- tetragonal Ta₄CuGe (I422, no. 97): PBEsol + spin-orbit coupling electron-phonon interaction constant λel-ph 0.40, percentage of the electron-phonon coupling constant λ from the three lowest branches 31 %, superconducting Tc 0.24 K, Tc (anisotropic) 0.27 K, McMillan Tc 0.27 K, Tc (Allen-Dynes) 0.27 K